DFT results

DFT-r2SCAN gives the (101) surface of LaYCu2O2Se2 (space group P4mm) a surface energy per unit area of 0.82 J/m².

DFT-r2SCAN predicts that the (010) Hf15 O32 Pd1 surface (space group C2) (remark: may be polar) has a surface energy per unit area of 1.61 J/m².